DFT results

Formula & Space group & Case & Theory & Remark & Result \\
\hline
hexagonal Sc₅As₃ & #193 & neutral scandium monovacancy (15-fold site), 48-atom simulation cell & r²SCAN & - & DOS near EF (about ±0.4 eV) 0.722 states/eV per atom \\
orthorhombic CuCoGaO₄ & #74 & - & rMS-RPBEl & not the ground state & DOS near EF (about ±0.4 eV) 0.511 states/eV per atom; DOS spin polarization near EF -4.37 %; largest local spin magnetic moment μ_spin 2.651 μ_B \\